Simulation summary

formula  symmetry  case  functional  remark  result
rhodium zirconium telluride (RhZrTe$_{4}$)  P-3m1  -  r2SCAN+rVV10  -  volume 27 Å³/atom
AgInO(AsO$_{4}$)  P-1  -  HSE06+D3  -  magnetic moment 0.0 μB/atom
NiFeInO4  P21/m  -  r2SCAN+U  -  bulk modulus 170 GPa
copper telluride (Cu$_{5}$Te$_{2}$)  R-3m  no spin  r2SCAN+rVV10  -  formation energy 0.0 eV/atom
silver tin telluride (Ag$_{2}$SnTe$_{3}$)  Fddd  -  r2SCAN+rVV10  -  magnetic moment 0.0 μB/atom
neodymium aluminum molybdenum oxide (Nd$_{2}$AlMoO$_{6}$)  P2$_{1}$/c  -  hybrid DFT (HSE06)  4f levels left out  calculated band gap 3.2 eV
cobalt ruthenium antimonide (Co$_{2}$RuSb$_{4}$)  C2/m  -  r2SCAN+rVV10  -  volume 19 Å³/atom
tungsten sulfide (WS$_{4}$)  P2$_{1}$  -  r2SCAN+rVV10  -  density 4.68 g/cm³; energy above competing phases 30 meV/atom; cohesive energy 4.66 eV/atom
bismuth gallium oxide (BiGa$_{3}$O$_{6}$)  Pbcm  -  DFT (r2SCAN)  -  formation energy -1.9 eV/atom
SrCaAgF5  Cmcm  -  DFT (r2SCAN)  -  magnetic moment 0.0 μB/atom
bismuth iron oxide (Bi$_{2}$Fe$_{2}$O$_{7}$)  P1  -  r2SCAN+U  -  volume 13 Å³/atom
barium phosphide (BaP$_{3}$)  C2/m  -  hybrid DFT (HSE06)  -  calculated band gap 1.2 eV
Ir$_{2}$MnGa intermetallic  Fm-3m  -  LDA, by the generalised Bloch theorem  -  gain of a spin spiral over the lowest collinear order, by the generalised Bloch theorem 0.0 meV per magnetic atom
Ba2Ru2ZnSb4  Pm  -  DFT (r2SCAN)  -  magnetic moment 0.0 μB/atom
Be3AlCrVO8  P21/m  -  r2SCAN+U  -  shear modulus 135 GPa; Young's modulus 337 GPa
CuInO(AsO$_{4}$)  P2$_{1}$/c  -  r2SCAN+rVV10  -  density 5.75 g/cm³; energy above competing phases 27 meV/atom; cohesive energy 4.44 eV/atom
nickel palladium boride (NiPd$_{5}$B)  Cm  (010) face  DFT (r2SCAN)  -  work function 4.5 eV
copper hafnium oxide (CuHfO$_{3}$)  P-1  -  DFT (r2SCAN)  -  largest atomic moment 0.62 μB; magnetisation 0.05 T; lead of parallel spins over the best other order -21.3 meV per magnetic atom
barium gallium oxide (BaGa$_{4}$O$_{7}$)  P-31c  -  DFT (r2SCAN)  -  formation energy -2.3 eV/atom
Zn7Be7Se10S4  Cc  -  DFT (r2SCAN)  -  shear modulus 44 GPa; Young's modulus 110 GPa
C$_{6}$Te$_{2}$F$_{12}$  P2$_{1}$/c  -  hybrid DFT (HSE06)  -  calculated band gap 3.0 eV
ZnMnO2  R-3m  -  r2SCAN+U  -  calculated band gap 1.0 eV
Ruddlesden-Popper SrLa2Al2O7  I4/mmm  -  DFT (r2SCAN)  -  formation energy -3.5 eV/atom
chalcopyrite MgGeSb$_{2}$  -  -  r2SCAN+rVV10  -  magnetic moment 0.0 μB/atom